Computed values

* AgLuS$_2$ (I4$_1$md, #109): r²SCAN lowest optical phonon at the zone centre (negative if imaginary) 14.71 cm⁻¹
* SnCuHf (P6$_3$/mmc, #194): PET-OMat-S (machine-learned potential) lowest optical phonon at the zone centre (negative if imaginary) -89.93 cm⁻¹
* MnNa$_2$S$_2$ (Ibam, #72): GGA-PBEsol (remark: not the ground state) lowest optical phonon at the zone centre (negative if imaginary) 62.80 cm⁻¹
* Zr$_6$C (P$\bar{3}$1m, #162): HSE06 lowest optical phonon at the zone centre (negative if imaginary) 122.3 cm⁻¹